DFT results

Sn2Ge3Se2Te2S (Cm) by HSE06 hybrid DFT → calculated E_gap 0.6 eV
MnFeAuAl (F-43m) by r2SCAN meta-GGA → density of electronic states g(E) within roughly 0.4 eV on either side of the Fermi level 0.496 states/eV per atom, spin polarization near the Fermi level 7.73 %, maximum local spin moment 3.469 Bohr magnetons
Zn2Cd2SSeTe2 (Pmm2) by GGA-PBEsol → hole effective mass (harmonic mean over directions) 0.159 m₀
ordered Hf0.5Ti0.5O2 (C2/m), Bi replacing Ti, 25% Bi by revTPSS → calculated largest spacing between adjacent energy levels near the Fermi level 1.875 eV, calculated gap between the highest occupied and lowest unoccupied levels 0.000 eV; vs lab value: Hf0.5Ti0.5O2 (orthorhombic, Pbcn): optical gap 3.42 eV (film, annealed, indirect allowed transition, XPS Hf:Ti 0.38:0.62, optical absorption)
CeHfO4 (P4/mmm) by GGA-PBE → volume 12 A^3/atom
PtCuAl3 (P3m1), neutral Cu-on-Al antisite (next to 6 Al, 3 Cu and 2 Pt), 30-atom cell by GGA-PBEsol → mean outward relaxation of the nearest neighbours around the defect -0.031 Å, largest host-atom relaxation distance 0.123 Å
KP2 (Fd-3m) by GGA-PBE → calculated E_gap 0.0 eV
PdNiGeSi, (100) slab, about 8 Å thick (on the ordered crystal's own axes) by optB88-vdW → work function φ 4.6 eV
Cd2Zn2S3Se (P3m1), Au replacing Cd (next to 1 S and 3 Se), 1 in 8 by PBE+D3 (remark: doubtful: the moment doesn't fit the electron count, so bands are partly filled on this k-mesh) → total magnetization of the cell 0.556 Bohr magnetons, maximum local spin moment 0.140 Bohr magnetons
NbWSe4 (P-6m2), neutral Nb-on-W antisite, 24-atom cell by r²SCAN+D3(BJ) → mean outward relaxation of the nearest neighbours around the defect 0.032 Å, largest host-atom relaxation distance 0.032 Å
TiCrP (P-62m), Mn substituting for Cr, 1 in 9 by WC → density of electronic states g(E) within roughly 0.4 eV on either side of the Fermi level 0.550 states/eV per atom
w-InN, (10-10) surface plane, 6.1 Å film by GGA-PBE → calculated E_gap 0.7 eV; vs lab value: bulk InN (P63mc): band gap 0.7 eV (300 K, direct)
ordered AlP0.5As0.5 (P3m1), (11-20) surface plane, 9.9 Å film by GGA-PBEsol (remark: doubtful: it includes the strain energy of another functional's geometry) → surface energy per unit area 0.8 J m-2
CsBi2 (Fd-3m), Mg replacing Bi, 1 in 16 by GGA-PBEsol → density of electronic states g(E) within roughly 0.4 eV on either side of the Fermi level 0.449 states/eV per atom
LaGe2NbO8 (I-4m2) by r2SCAN meta-GGA (remark: doubtful) → hole effective mass (harmonic mean over directions) 0.856 m₀
Ta3NbO10 (Cm), N substituting for O (site 4 of 8), 5% N by GGA-PBE → unit-cell parameter a 7.774 Å, cell parameter along the b axis 7.782 Å, cell parameter along the c axis 6.855 Å, mean dopant-site bond length (CN = 2) 2.018 Å, change in cell volume per atom 0.551 %
α-Ta2C (P-3m1), (10-10) surface plane, 10.7 Å film by rev-vdW-DF2 → work function φ 3.9 eV
B2 RuSi, (110) surface plane, 6.2 Å film by GGA-PBEsol → work function φ 5.0 eV
SnGeSe4 (P-3m1), Al substituting for Ge, 1 in 4 by DFT-LDA (remark: doubtful) → density of electronic states g(E) within roughly 0.4 eV on either side of the Fermi level 0.310 states/eV per atom
ordered Si1.5Ge0.5C (I-4m2) by GGA-PBEsol → unit-cell parameter a 3.259 Å, cell parameter along the c axis 14.90 Å, volumetric mass density 3.797 g/cc, average nearest-neighbor distance ⟨d_NN⟩ 1.990 Å, shortest nearest-neighbor distance 1.919 Å
orthorhombic LaLuO3, (100) surface plane, 5.9 Å film by DFT-LDA → average nearest-neighbor distance ⟨d_NN⟩ 2.124 Å, slab thickness d between the centres of the outermost atoms 4.668 Å, shortest nearest-neighbor distance 2.042 Å
ordered W0.5Mo0.5Te2 (Pm) by PBE+D3(BJ) → unit-cell parameter a 6.294 Å, cell parameter along the b axis 3.487 Å, cell parameter along the c axis 13.40 Å, volumetric mass density 8.929 g/cc, average nearest-neighbor distance ⟨d_NN⟩ 2.738 Å, cell angle beta (conventional cell) 92.17 deg
B2NP (R3m), (11-20) surface, 7.2 Å film by GGA-PBEsol → surface energy per unit area 0.7 J m-2
ordered InP0.8Sb0.2 (I-4), neutral In vacancy (next to 4 P), 30-atom cell by GGA-PBEsol (remark: doubtful) → total magnetization of the cell 0.366 Bohr magnetons, maximum local spin moment 0.025 Bohr magnetons
TiMo2S4 (C2/m) by GGA-PBEsol → density of electronic states g(E) within roughly 0.2 eV on either side of the Fermi level 0.655 states/eV per atom
Sr3CrN3 (P63/m), (0001) surface plane, 7.9 Å film by GGA-PBE (remark: doubtful) → surface energy per unit area 0.6 J m-2
wurtzite GaAs (P63mc) by DFT-LDA → calculated largest spacing between adjacent energy levels near the Fermi level 0.458 eV, calculated gap between the highest occupied and lowest unoccupied levels 0.458 eV; vs lab value: GaAs (F-43m): band gap 1.43 eV (bulk)
Ag2In (R-3m), (11-20) surface plane, 4.7 Å film by r2SCAN meta-GGA → density of electronic states g(E) within roughly 0.2 eV on either side of the Fermi level 0.455 states/eV per atom
MgSn5O6 (Cm) by DFT-LDA (remark: doubtful: it includes the strain energy of another functional's geometry) → formation energy -1.8 eV per atom
TaN (P63/mmc), (10-10) surface plane, 5.0 Å film by GGA-PBEsol → work function φ 4.5 eV; vs lab value: TaN (phase not stated): work function 4.3 eV (film, approximate, gate metal)
1T-HfS2, free-standing 2D crystal, 2 layers by GLLB-SC → hole effective mass (harmonic mean over directions) 0.311 m₀
InAlO3 (P63/mmc), (10-10) surface, 5.6 Å film by GGA-PBEsol → E_vac − E_CBM 4.5 eV